NiSi2 (Fm-3m) was studied in r²SCAN, where its average Bader charge of Ni equals -1.01 e and its average Bader charge of Si equals 0.51 e.